formula; symmetry; method; volume [Å³ per atom]
La2Mn2Si2N; C2/m, no. 12; r²SCAN; 19